{"compound": "reactant complex of the gas-phase abstraction Ni(dmap)2 + CH3 → Ni(CH3N(CH3)CHCH(CH3)O)(dmap) + CH4", "system": "doublet; dmap: 1-dimethylamino-2-propoxide", "method": "ωB97X-D3(BJ)", "entropy at 298 K and 1 bar relative to the separated reactants [J/(mol K)]": -107.8, "total Hirshfeld charge on the first reactant's atoms [e]": -0.02, "net spin population on the first reactant's atoms": 0.05}
{"compound": "interstitial H near the interface of Si3N4 on Si(111)", "system": "5.8 Å into the Si from interface 1, bonded to 2 Si at charge +1, bonded to 1 Si at charge -1", "method": "HSE06", "remark": "one site in one model; shallow levels aren't counted", "stable charge with the Fermi level at the VBM of Si [e]": 1, "stable charge with the Fermi level at the CBM of Si [e]": -1}
{"compound": "argutite (GeO₂)", "system": "pair made of an oxygen vacancy and a substitutional arsenic impurity at the germanium site, charge 0, spin 1/2, about Cs symmetry, nucleus: O with 2 Ge at 1.82 to 1.86 Å and 1 As at 1.99 Å, 4.59 Å from the atom with the most spin", "method": "r²SCAN on HSE06 geometries", "remark": "this charge is never the stable one", "quadrupole coupling eQVzz/h of ¹⁷O [MHz]": 7.14, "net spin on the atom (in its Voronoi cell) [electrons]": 0.043}
{"compound": "rocksalt SrO with 4 Sr replaced by Ba in a supercell of 16 formula units", "system": "single-domain crystal at 0 K modeled by one zero-stress SQS, strain held fixed, space group P1, pseudocubic lattice constants a ≤ b ≤ c", "method": "r²SCAN+rVV10 with PBEsol's Born charges and ε∞", "remark": "this method missed its lab check", "mean static permittivity": 24.5, "static permittivity along a": 25.5, "static permittivity along b": 24.2, "static permittivity along c": 23.9}
{"compound": "the gas-phase dissociative electron attachment e⁻ + ScPhCl2 → ScPhCl⁻ (rearranged) + Cl", "method": "CCSD(T)//ωB97X-D3(BJ)", "remark": "not checked against measurements", "thermochemical threshold energy at 0 K [eV]": 4.20}
{"compound": "CCHCHCHC* dissociation to CCHCHCC* + H* on the RuAl(110) surface exposing both Al and Ru", "method": "rev-vdW-DF2", "remark": "not checked against measurements", "reaction energy (each species adsorbed separately) [eV]": 0.33}
{"compound": "4-atom Nb cluster on clean beta-phase Si₃N₄(0001)", "system": "most stable structure located, not reacted with the substrate", "method": "rev-vdW-DF2", "remark": "the same calculation in r2SCAN+rVV10 missed its lab check; an atom lies within the surface; rests on an intact structure that is metastable against reacting with the surface; a cluster fell apart in this method; the surface is metastable, as it has a lower form", "binding energy per atom against isolated adatoms (positive if bound) [eV]": -0.20, "energy to detach one atom as an isolated adatom [eV]": 0.30}
{"compound": "Ga-doped antipolar orthorhombic Pbca ZrO₂ with 6.25% Ga on the cation sites and 1.56% charge-compensating O vacancies on the O sites", "system": "-3% biaxial strain relative to the polar phase's (111) plane, lowest-energy orientation for this phase, one Zr₃₀Ga₂O₆₃ SQS cell", "method": "r²SCAN+rVV10", "effective coordination number of Ga": 5.3, "mean bond length of Ga [Å]": 1.991, "effective coordination number of Zr": 6.7, "mean bond length of Zr [Å]": 2.124, "effective coordination number of O": 3.4, "mean bond length of O [Å]": 2.114}
{"compound": "theta-Al2O3", "space_group": "C2/m", "system": "interstitial H, net spin 0 μB at charge +1 and 1 μB at charge 0", "method": "r2SCAN", "remark": "one charge is never the lowest (negative U); this method missed its lab check", "transition level above valence band (+1/0) [eV]": 4.41, "transition level below conduction band (+1/0) [eV]": 1.16}
{"compound": "reaction chd* → cyclo[CH2CHCHCHCHCH]* + H* on Mo(110) precovered with 1.7 PhEt per nm²", "system": "1.75 nm² cell, PhEt: ethylbenzene, chd: 1,3-cyclohexadiene", "method": "harmonic transition-state theory on optB88-vdW//rev-vdW-DF2", "remark": "the same calculation in rev-vdW-DF2 missed its lab check on clean surfaces' barriers; the layer rearranges into a higher form than its reference, and a lower one may exist; the search may have missed a lower arrangement of the layer; any barrier to entering the layer is left out; may be too fast, as any rise to the separated fragments isn't counted", "log10 of the reaction probability per collision from the gas (300 °C, if the layer doesn't block it)": 0.0}
{"compound": "amorphous In-Ga-Zn oxide (In:Ga:Zn = 1:3:6)", "system": "Ga atom (bonded to 4 O; 2.43 Å from the defect) at interstitial H (charge +1; as a hydroxyl; nearest metals Zn at 2.2 Å, Zn at 2.4 Å, Ga at 2.4 Å, In at 2.7 Å and Zn at 2.8 Å)", "method": "LAK on r²SCAN geometries", "remark": "such values missed their lab check; a learned potential made the glass", "quadrupole coupling C_Q of ⁷¹Ga [MHz]": 9.4}
{"compound": "aqueous [RuO(SO4)(H2O)4]", "system": "octahedral, triplet, ligand bound by 1 sulfuryl O; ligand, in any protonation state: sulfate", "method": "B3LYP-D4/C-PCM with 12 explicit outer waters", "mean bond length from Ru to the ligand's sulfuryl O [Å]": 2.075, "mean bond length from Ru to oxo [Å]": 1.747, "mean bond length from Ru to water [Å]": 2.112, "number of hydrogen bonds donated to the outer waters": 6, "number of hydrogen bonds accepted from the outer waters": 6}